Computed values

antipolar orthorhombic (Pbca) ZrO2 with Fe on 12.5% of the cation sites and compensating vacancies on 3.12% of the O sites, stress-free, one quasi-random Zr28Fe4O62 cell
functional: r2SCAN+rVV10
average Bader charge of Fe: 1.88 e
average Bader charge of Zr: 2.68 e
average Bader charge of O: -1.33 e